Computed values

- Mg2ZnSTe2 (P3m1): PET-OMat-S (machine-learned potential) enthalpy of formation -0.76 eV/atom